DFT results

Tl₂BeF₄(011) (Pnma) on top of CuSbS₂(001) (Pnma); r2SCAN+rVV10; work of separation per unit area: 0.33 J/m²; minimum distance across the interface d_min: 2.19 Å; interface dipole (ID): -0.51 eV
Sr₂Nb₅O₉(001) (P4/mmm)/ZnS(110) (F-43m) interface; r2SCAN+rVV10 with HSE06 band edges (remark: this method failed a lab check: a barrier's change between two metals on one substrate); Ec − EF at the interface: 0.03 eV; EF − Ev at the interface: 3.37 eV
Se substituting for Si at the C54-TiSi₂(111)/Si(001) interface, 0.56×10¹⁴/cm²; r²SCAN (remark: an idealized interface; this method failed its lab check); energy change on moving the impurity from bulk silicon to the interface: -2.02 eV; dopant segregation energy, C54 TiSi₂ bulk to interface: -0.69 eV; electron barrier change due to interface doping, ΦBn(doped) − ΦBn(clean): 0.01 eV
MoTe₂(001) (P2₁/m)/ZnSiO₃(110) (C2/c) interface; r2SCAN+rVV10 with HSE06 band edges (remark: this method failed a lab check: a barrier's change between two metals on one substrate); Ec − EF at the interface: 1.68 eV; EF − Ev at the interface: 3.87 eV
Zr₅Ge₃ on a CdSe(0001) substrate; r2SCAN with HSE06 band edges (remark: this method failed its lab check); Ec − EF at the interface: -0.05 eV; EF − Ev at the interface: 1.47 eV
SrPd₅(0001) (P6/mmm) on top of ThTe(111) (Pm-3m); r2SCAN+rVV10; work of separation per unit area: 4.62 J/m²; minimum distance across the interface d_min: 2.88 Å; CPD: 2.27 eV
KNbₓSb₁₋ₓO₃ (x = 0.5)–BaₓPb₁₋ₓTiO₃ (x = 0.5) heterointerface, (001) orientation, at the in-plane lattice constant of Ba₀.₅Pb₀.₅TiO₃; a dielectric-dependent hybrid + SOC (remark: this method failed a lab check: barrier for electrons); conduction band offset of Ba₀.₅Pb₀.₅TiO₃ with respect to KNb₀.₅Sb₀.₅O₃: -0.780 eV
Sn(110) (I4₁/amd) on top of Cu₂MgSiSe₄(010) (Pmn2₁); r2SCAN+rVV10 (remark: this method failed a lab check: work of separation); work of separation per unit area: 0.47 J/m²